Computed values

Q: What does r²SCAN give for K2Na2CdSbAs (#160)?
A: The formation enthalpy is -0.49 eV/atom.

Q: What does r²SCAN give for InTi3N3 (#47)?
A: The density is 5.98 g/cm3, the E_hull (compound itself excluded from the hull) is 21 meV/atom, the atomization energy per atom is 6.05 eV/atom and the DOS at the Fermi level is 0.42 per eV per atom.

Task: estimate the r²SCAN result for Fe2Co2Rh (#166).
Answer: highest magnetic moment on any atom 3.08 μB, saturation magnetic polarisation J_s 2.06 T, Fermi-level spin polarization magnitude 45 % and energy change from FM to the most stable non-FM ordering 205 meV per magnetic atom

Task: estimate the r²SCAN result for MnFe2CoPt4 (#123).
Answer: formation enthalpy -0.39 eV/atom

Q: What does r²SCAN+rVV10 give for ZrTiWS7 (#51)?
A: The formation enthalpy is -1.07 eV/atom.

Task: estimate the r²SCAN+rVV10 result for ZnTi2GeS6 (#6).
Answer: V/N 19.7 A^3/atom

Q: What does r²SCAN give for TbInZrS5 (P21/c) (remark: 4f levels left out)?
A: The calculated E_gap is 1.19 eV.

Q: What does r²SCAN+U give for MnFeBO4 (#62)?
A: The density is 4.46 g/cm3 and the E_hull (compound itself excluded from the hull) is 26 meV/atom.

Task: estimate the r²SCAN+rVV10 result for Mg2(SO4)S (#13).
Answer: calculated lowest direct bandgap 3.72 eV

Task: estimate the r²SCAN result for Sr5O3 (P4/nmm).
Answer: density 3.71 g/cm3, E_hull (compound itself excluded from the hull) 42 meV/atom, atomization energy per atom 4.38 eV/atom and DOS at the Fermi level 0.16 per eV per atom

Q: What does r²SCAN give for ZnMoN2 (#186)?
A: The formation enthalpy is -0.43 eV/atom.

Q: What does r²SCAN give for Ba2FeCoZn2As4 (#115)?
A: The bulk elastic modulus is 58 GPa.

Q: What does r²SCAN give for CaCo3O6 (#63)?
A: The modulus of elasticity in shear is 70 GPa and the Young's modulus is 178 GPa.

Q: What does r²SCAN give for ZrSi3 (#51)?
A: The formation enthalpy is -0.19 eV/atom.

Q: What does r²SCAN+rVV10 give for MgSiAs2 (magnesium silicon arsenide) (#33)?
A: The density is 3.60 g/cm3, the E_hull (compound itself excluded from the hull) is -17 meV/atom and the atomization energy per atom is 3.59 eV/atom.

Q: What does r²SCAN+U give for Li2Ni5MnO8 (#91)?
A: The modulus of elasticity in shear is 96 GPa and the Young's modulus is 243 GPa.

Task: estimate the r²SCAN result for the (130) face of ClF5 (chlorine pentafluoride) (#79) (remark: perhaps lowered by a distortion).
Answer: γ_surf 0.01 J m-2

Task: estimate the HSEsol result for Cs4PtAu2 (#122).
Answer: total magnetic moment per atom 0.00 Bohr magnetons per atom

Q: What does r²SCAN give for Fe11Co2Pd3 (#221)?
A: The V/N is 12.5 A^3/atom.

Q: What does r²SCAN+rVV10 give for Co2GaTaS6 (P3m1) (remark: the magnetic order is undecided)?
A: The highest magnetic moment on any atom is 0.58 μB, the saturation magnetic polarisation J_s is 0.03 T, the Fermi-level spin polarization magnitude is 83 % and the energy change from FM to the most stable non-FM ordering is 2 meV per magnetic atom.

Task: estimate the r²SCANh result for Li2FeF4 (#55) (remark: the magnetic order is undecided).
Answer: total magnetic moment per atom 0.00 Bohr magnetons per atom

Q: What does r²SCAN give for Sr2LaY3Bi2Se12 (#7)?
A: The total magnetic moment per atom is 0.00 Bohr magnetons per atom.

Task: estimate the r²SCAN+U result for NaNiRuO4 (#26).
Answer: density 5.64 g/cm3, E_hull (compound itself excluded from the hull) 16 meV/atom and DOS at the Fermi level 0.10 per eV per atom

Task: estimate the r²SCAN+rVV10 result for Zn5Te3Se2 (C2).
Answer: calculated lowest direct bandgap 1.70 eV